Crystal	Space group	System	Functional	Average In 3d5/2 screening shift [eV]
Eu-Au-In compound EuAuIn2	Cmcm, #63	element: In	r2SCAN meta-GGA	0.00